| crystal | space group | case | method | remark | result |
|---|---|---|---|---|---|
| (11-20)-oriented NbSi<sub>2</sub>C<sub>3</sub> surface | P3m1 | 9.4 Å slab | RPBE | doubtful: it includes the strain energy of another functional's geometry | γ<sub>surf</sub> 1.70 J/m^2 |
| ordered In<sub>0.5</sub>Ga<sub>0.5</sub>Se | P3m1 | ultrathin sheet, thickness of 4 layers | PBE+D3(BJ) | - | conduction-band effective mass 0.14 mₑ |
| (1 0 0)-oriented NiCuAl surface | Imm2 | 5.5 Å slab | DFT-PBE | - | near-Fermi-level density of states (DOS, window half-width ≈ 0.2 eV) 0.550 states/eV per atom |
| (1 0 0)-oriented CoNiAl<sub>2</sub> surface | Pmma | 8.1 Å slab | DFT-r2SCAN | - | work function 4.90 eV |